Calculated properties

Crystal & Symmetry & Method & Permittivity at 633 nm (ε1) & Permittivity at 633 nm (ε2) \\
\hline
Ca₂AgSn₂ & C2/m, no. 12 & r2SCAN & 8.5 & 23 \\
TiPd₃ & P6₃/mmc, no. 194 & r2SCAN & 1.4 & 39 \\
YZrSi & P4/nmm, no. 129 & r2SCAN & 8.5 & 17 \\
Ag₃Al₅ & Cm, no. 8 & r2SCAN & -30 & 29 \\
Mg2Hf2Pt3 & R-3m & r2SCAN & -4.9 & 24 \\
BaNiSn₂ & R3̄m, no. 166 & r2SCAN & 3.9 & 8.4 \\
LuRh₃C & Pm3̄m, no. 221 & r2SCAN & 16 & 21 \\
MgIn₆Sn₅ & Cmmm, no. 65 & r2SCAN & -42 & 21 \\
Ac₂Ni₂In & Cmmm, no. 65 & r2SCAN & -4.0 & 21 \\
ScRuSn₄ & I4/mcm, no. 140 & r2SCAN & 6.4 & 24 \\
Ni₂InGa & P4/mmm, no. 123 & r2SCAN & 1.2 & 17 \\
scrutinyite (lead(IV) oxide) & - & r2SCAN & 6.3 & 2.9 \\
Sc₂PtGa₂ & P4/mbm, no. 127 & r2SCAN & 7.7 & 16 \\
Sr₂Pt₃CuAl₄ & P4̄m2, no. 115 & r2SCAN & -12 & 14 \\
LaMgPd₂Ge₂ & P3̄m1, no. 164 & r2SCAN & -1.2 & 6.8 \\
Pd6Zn5Al & Immm & r2SCAN & -7.3 & 8.4 \\
CrNi₆Zn & P4/mmm, no. 123 & r2SCAN & -20 & 34 \\
Sc₃Rh₄Bi & R3̄m, no. 166 & r2SCAN & 5.8 & 15 \\
In₇Bi₃ & Cmmm, no. 65 & r2SCAN+rVV10 & -32 & 20 \\
Heusler Co₂NbAl & Fm3̄m, no. 225 & r2SCAN & 30 & 13 \\
perovskite CaNbO₃ & - & r2SCAN & -0.64 & 0.64 \\
Y2Cd3Pb3 & Pmmm & r2SCAN & -13 & 18 \\
La2Ni4GeP3 & P-4m2 & r2SCAN & 2.5 & 16 \\
La₂Y₂Rh₃ & I2₁3, no. 199 & r2SCAN & 7.7 & 22 \\